DFT results

With LAK on r2SCAN geometries, we obtain for an H atom (neighbours Ga at 1.58 Å (which has 3 O); nearest O at 2.70 and 2.77 Å; H at 2.23 Å) at an O vacancy holding two H (charge 0; as two H on metals; the missing O was bonded to 2 In and 1 Ga; nearest metals Ga at 1.8 Å, In at 2.3 Å, In at 2.4 Å, Ga at 3.2 Å and Ga at 3.4 Å) in a-InGaZnO₄ at a low density of 5.24 g/cm³ (remark: such values missed their lab check, which had only other elements; a learned potential made the glass) a ²H NMR quadrupolar coupling parameter C_Q of 0.080 MHz and an electric-field-gradient (EFG) asymmetry η of 0.04.